{"compound": "Ba3Sc2O7", "space_group": "I4/mmm, no. 139", "system": "(103) face, top layer a half-occupied layer of Ba, then O", "method": "r2SCAN", "moment within spheres of topmost atoms (O) [μB]": 0.85}